GGA-PBEsol run on W3MoGeSi7 (space group Cm), +1.2% biaxial strain in the (001) plane finished: average DOS within approximately ±0.4 eV of the Fermi level = 0.156 states/eV per atom, strain-induced change in total energy = 6.068 meV per atom, average in-plane stress (tensile positive) = 5.980 GPa
TPSS run on Mn3AlC (space group Pm-3m), spins ferromagnetic finished: average DOS within approximately ±0.4 eV of the Fermi level = 0.811 states/eV per atom, spin polarisation of the electronic states near the Fermi level = -34.34 %, largest local magnetic moment (spin contribution) = 1.360 μB; vs experiment: Mn3AlC (perovskite type, Pm-3m): ordered moment = 1.25 μB (for Mn)
LDA run on TaW3S8 (space group Pmm2), -1% biaxial strain in the (010) plane finished: average DOS within approximately ±0.4 eV of the Fermi level = 0.254 states/eV per atom
SCAN run on HfNb5C5 (space group Cm) finished: average DOS within approximately ±0.4 eV of the Fermi level = 0.276 states/eV per atom
LDA run on Fe (space group I4/mmm), +2.4% biaxial strain in the (001) plane, other dimensions held finished: average DOS within approximately ±0.4 eV of the Fermi level = 1.551 states/eV per atom, largest local magnetic moment (spin contribution) = 1.350 μB; vs experiment: unstrained Fe (γ (fcc), Fm-3m): ordered moment = 0.7 μB (for Fe, approximate, metastable γ-Fe at low temperature)
r2SCAN+rVV10 run on Pt2Ni2GeSi (space group Cm) finished: average DOS within approximately ±0.4 eV of the Fermi level = 0.324 states/eV per atom
LAK run on TaSi7C8 (space group R3m) finished: average DOS within approximately ±0.4 eV of the Fermi level = 0.122 states/eV per atom
LDA run on CuV2S4 (space group Fd-3m), at 1.5 GPa finished: average DOS within approximately ±0.4 eV of the Fermi level = 0.880 states/eV per atom, largest local magnetic moment (spin contribution) = 0.000 μB
PW91 run on Zr2TaCo2Si3 (space group Cmc2_1), -1.6% biaxial strain in the (001) plane finished: average DOS within approximately ±0.4 eV of the Fermi level = 0.646 states/eV per atom
GGA-PBEsol run on Mn3IrP (space group P-4m2) finished: average DOS within approximately ±0.4 eV of the Fermi level = 0.965 states/eV per atom, largest local magnetic moment (spin contribution) = 2.799 μB
LAK run on V2H (space group I4_1/amd), -2% biaxial strain in the (001) plane finished: average DOS within approximately ±0.4 eV of the Fermi level = 0.640 states/eV per atom
r²SCAN run on TaMoPt4Si6 (space group Pm), +1.6% uniaxial strain along [001] finished: average DOS within approximately ±0.4 eV of the Fermi level = 0.221 states/eV per atom
LDA run on Hf2ZrCN2 (space group C2), Imm2 order finished: average DOS within approximately ±0.4 eV of the Fermi level = 0.252 states/eV per atom
r²SCAN run on Ta2TiMoS8 (space group Pmm2) finished: average DOS within approximately ±0.4 eV of the Fermi level = 0.574 states/eV per atom
GGA-PBE run on Ru2NiAl3 (space group Pmmm), +2.25% uniaxial strain along [100] finished: average DOS within approximately ±0.4 eV of the Fermi level = 0.369 states/eV per atom, strain-induced change in total energy = 4.874 meV per atom, longitudinal stress in uniaxial tension (+) or compression (−) = 5.140 GPa
r²SCAN run on Ru7Rh2Pt5 (space group P3m1), +1.6% biaxial strain in the (10-10) plane finished: average DOS within approximately ±0.4 eV of the Fermi level = 1.179 states/eV per atom, strain-induced change in total energy = 10.78 meV per atom, average in-plane stress (tensile positive) = 7.420 GPa
r²SCAN run on RuTa3O8 (space group Cm), at 6 GPa finished: average DOS within approximately ±0.4 eV of the Fermi level = 0.121 states/eV per atom
GGA-PBEsol run on Ir5Ni3Ge4 (space group Pmm2), at 6 GPa finished: average DOS within approximately ±0.4 eV of the Fermi level = 0.562 states/eV per atom
r²SCAN run on AlB5P6 (space group Amm2), at 4 GPa finished: average DOS within approximately ±0.4 eV of the Fermi level = 0.082 states/eV per atom
r2SCAN+D3(BJ) run on SbB7N8 (space group P-6m2), on the lattice of AlB7N8 finished: average DOS within approximately ±0.4 eV of the Fermi level = 0.062 states/eV per atom
GGA-PBE run on Ti3Fe6Sn2C (space group P-3m1) finished: average DOS within approximately ±0.4 eV of the Fermi level = 0.553 states/eV per atom
PBEsol+D3 run on Ga4B2N3As3 (space group Cm) finished: average DOS within approximately ±0.4 eV of the Fermi level = 0.210 states/eV per atom
LDA run on Cu2NiTi3S8 (space group R-3m), +1.6% biaxial strain in the (0001) plane, other dimensions held finished: average DOS within approximately ±0.4 eV of the Fermi level = 0.494 states/eV per atom, largest local magnetic moment (spin contribution) = 0.000 μB
GGA-PBEsol run on Ba3SnNb2O9 (space group P4/mmm) finished: average DOS within approximately ±0.4 eV of the Fermi level = 0.193 states/eV per atom